Computed values

Within a collision-limit estimate on r2SCAN-D4//PBE0-D3(BJ) with Lindemann falloff, the gas-phase reaction cyclo[CH(CH3)CH2CH2CH2CH2CH2] → cyclo[CH2CH2CH2CH2CH2CH] + CH3 (remark: not checked against measurements) is found to have a log10(k_max / s⁻¹) at 300 °C in 100 Pa N2, with k_max an upper bound on the rate constant of -11.0.
the gas-phase reaction PtCl2(CO)2 → PtCl2(CO) + CO was studied in a collision-limit estimate on CCSD(T)//PBE0-D3(BJ) with Lindemann falloff (remark: not checked against measurements), where its log10(k_max / s⁻¹) at 300 °C in 100 Pa N2, with k_max an upper bound on the rate constant equals 0.5.
the gas-phase reaction Al(EtCp)Cl2 → Al(cyclo[C(CH2)CHCHCHCH])Cl2 + CH3 was studied in a collision-limit estimate on PBE0-D3(BJ) with Lindemann falloff (remark: not checked against measurements), where its log10(k_max / s⁻¹) at 300 °C in 100 Pa N2, with k_max an upper bound on the rate constant equals -10.7.
Within a collision-limit estimate on r2SCAN-D4//PBE0-D3(BJ) with Lindemann falloff, the gas-phase reaction Al(CH3CH(CH2)CH3)2(CH3O) → Al(CH3CH(CH2)CH3)2 + CH3O (remark: not checked against measurements) is found to have a log10(k_max / s⁻¹) at 300 °C in 100 Pa N2, with k_max an upper bound on the rate constant of -22.9.
the gas-phase reaction AlFI2 → AlFI + I was studied in a collision-limit estimate on r2SCAN-D4//PBE0-D3(BJ) with Lindemann falloff (remark: not checked against measurements), where its log10(k_max / s⁻¹) at 300 °C in 100 Pa N2, with k_max an upper bound on the rate constant equals -15.8.
the gas-phase reaction Al(CH3CH(CH3)O)(CH3)2 → Al(CH3)2 + CH3CH(CH3)O was studied in a collision-limit estimate on ωB97M-V//PBE0-D3(BJ) with Lindemann falloff (remark: not checked against measurements), where its log10(k_max / s⁻¹) at 300 °C in 100 Pa N2, with k_max an upper bound on the rate constant equals -26.3.
the gas-phase reaction WF3 → WF2 + F was studied in a collision-limit estimate on ωB97M(2)//PBE0-D3(BJ) with Lindemann falloff (remark: not checked against measurements; spin-orbit coupling is treated only roughly; a ground state's spin is unsure), where its log10(k_max / s⁻¹) at 300 °C in 100 Pa N2, with k_max an upper bound on the rate constant equals -33.0.
the gas-phase reaction Co2(CO)8 → Co2(CO)7 + CO was studied in a collision-limit estimate on r2SCAN-D4//PBE0-D3(BJ) with Lindemann falloff (remark: not checked against measurements; a ground state's spin is unsure; the products need a change of spin), where its log10(k_max / s⁻¹) at 300 °C in 100 Pa N2, with k_max an upper bound on the rate constant equals 6.6.
Within a collision-limit estimate on PBE0-D3(BJ) with Lindemann falloff, the gas-phase reaction Al(N(CH3)2)2(acac) → Al(N(CH3)2)(acac) + N(CH3)2 (acac: acetylacetonate) (remark: not checked against measurements) is found to have a log10(k_max / s⁻¹) at 300 °C in 100 Pa N2, with k_max an upper bound on the rate constant of -11.9.
Within a collision-limit estimate on PBE0-D3(BJ) with Lindemann falloff, the gas-phase reaction CF4 → CF3 + F (remark: not checked against measurements) is found to have a log10(k_max / s⁻¹) at 300 °C in 100 Pa N2, with k_max an upper bound on the rate constant of -31.9.
the gas-phase reaction CH2ICHO → CH2CHO + I was studied in a collision-limit estimate on CCSD(T)//PBE0-D3(BJ) with Lindemann falloff (remark: not checked against measurements), where its log10(k_max / s⁻¹) at 300 °C in 100 Pa N2, with k_max an upper bound on the rate constant equals -3.8.
Within a collision-limit estimate on CCSD(T)//PBE0-D3(BJ) with Lindemann falloff, the gas-phase reaction SiCl3CH3 → SiCl2CH3 + Cl (remark: not checked against measurements) is found to have a log10(k_max / s⁻¹) at 300 °C in 100 Pa N2, with k_max an upper bound on the rate constant of -24.6.